{"compound": "TaRuNiCu", "space_group": "Pmmm", "system": "-2.4% biaxial strain in the (001) plane, other dimensions held", "method": "DFT-HSE06", "computed electronic band gap [eV]": 0.0}
{"compound": "Pd3B2", "space_group": "R-3c", "method": "PET-OMAD-S (machine-learned potential)", "shear modulus (VRH average) [GPa]": 66.99, "Young's modulus (Voigt–Reuss–Hill average) [GPa]": 181.9, "C11 [GPa]": 294.4, "C12 [GPa]": 138.3, "C13 [GPa]": 198.0, "C33 [GPa]": 260.7}
{"compound": "Cr3Ge", "space_group": "Pm-3n", "system": "-3% biaxial strain in the (001) plane", "method": "MS2", "computed electronic band gap [eV]": 0.0, "expt.": "unstrained Cr3Ge (A15, Pm-3n): band gap 0 eV (a metal, no gap)"}
{"compound": "BaAuH3", "space_group": "R3m", "method": "DFT-PBEsol", "average electron effective mass [m0]": 0.28}
{"compound": "ScZrN2", "space_group": "R-3m", "method": "DFT-PBEsol", "lowest zone-centre optic mode frequency (negative when imaginary) [cm-1]": 204.7, "phonon resistivity ρph perpendicular to c at T = 300 K [micro-ohm cm]": 11.27, "phonon-limited electrical resistivity ρc at 300 K [micro-ohm cm]": 11.93, "EPC constant λ": 0.449, "mean free path of electrons at 300 K [nm]": 9.214}
{"compound": "MgZnSeS", "space_group": "P1", "method": "HISS", "computed lowest direct band-gap energy E_dir [eV]": 3.433}
{"compound": "Na2ClI", "space_group": "I-42d", "method": "DFT-HSE06", "computed electronic band gap [eV]": 4.7}
{"compound": "YScIn2N4", "space_group": "P2/m", "system": "-1.2% biaxial strain in the (001) plane", "method": "DFT-PBEsol", "cell volume per atom [Å3/atom]": 12}
{"compound": "MgCd2Zn2O5", "space_group": "R3m", "system": "+1% biaxial strain in the (10-10) plane", "method": "DFT-PBEsol", "remark": "without LO-TO splitting", "highest Γ-point phonon frequency [cm-1]": 595}
{"compound": "AgCu5", "space_group": "Pmmm", "method": "HSEsol", "cell volume per atom [Å3/atom]": 12}
{"compound": "Zr3Pt4Sb4", "space_group": "I-42m", "method": "DFT-r2SCAN", "cell volume per atom [Å3/atom]": 23}
{"compound": "YAgSSe", "space_group": "Cmm2", "system": "+2.25% uniaxial strain along [010]", "method": "DFT-HSE06", "computed electronic band gap [eV]": 1.8}
{"compound": "ullmannite-type IrBiTe", "method": "PET-OMAD-S (machine-learned potential)", "remark": "without LO-TO splitting", "highest Γ-point phonon frequency [cm-1]": 182}
{"compound": "ScSb2InO6", "space_group": "R3", "method": "DFT-PBEsol", "average electron effective mass [m0]": 0.70}
{"compound": "SrPbSe2", "space_group": "P4/mmm", "method": "DFT-r2SCAN", "average electron effective mass [m0]": 0.17}
{"compound": "KNaMg2As2", "space_group": "P4mm", "method": "PET-OMAD-S (machine-learned potential)", "shear modulus (VRH average) [GPa]": 16.74, "Young's modulus (Voigt–Reuss–Hill average) [GPa]": 42.24, "C11 [GPa]": 66.97, "C12 [GPa]": 8.63, "C13 [GPa]": 17.94, "C33 [GPa]": 44.81}
{"compound": "Ba2Ag2S2Se", "space_group": "C2/m", "method": "SevenNet-l3i5 (machine-learned potential)", "lowest zone-centre optic mode frequency (negative when imaginary) [cm-1]": 46.49}
{"compound": "Mg2GaSn", "space_group": "I4/mmm", "system": "on the lattice of Mg2AlSn", "method": "DFT-PBEsol", "electrical resistivity at 300 K [micro-ohm cm]": 9}
{"compound": "SrSO4", "space_group": "I41/amd", "method": "DFT-HSE06", "computed electronic band gap [eV]": 7.7}
{"compound": "Ba2InPO6", "space_group": "Fm-3m", "system": "+2.25% biaxial strain in the (001) plane, other dimensions held", "method": "PET-OMat-S (machine-learned potential)", "lowest zone-centre optic mode frequency (negative when imaginary) [cm-1]": 99.37}
{"compound": "TiZrSnS6", "space_group": "Cm", "system": "-0.8% biaxial strain in the (001) plane", "method": "MACE-MPA-0+D3(BJ) (machine-learned potential)", "remark": "without LO-TO splitting", "highest Γ-point phonon frequency [cm-1]": 340}
{"compound": "RuPtCuAl", "space_group": "Pmmm", "method": "DFT-r2SCAN", "cell volume per atom [Å3/atom]": 13}
{"compound": "CsRb3S2", "space_group": "P-4m2", "method": "DFT-r2SCAN", "E_f [eV/atom]": -1.2}
{"compound": "Pt4Ge4TeS3", "space_group": "R3", "method": "DFT-PBEsol", "isotropic aggregate VP [km/s]": 4.929, "speed of sound (shear waves, polycrystal) [km/s]": 2.751, "Debye temperature ΘD from the average sound velocity [K]": 349.4}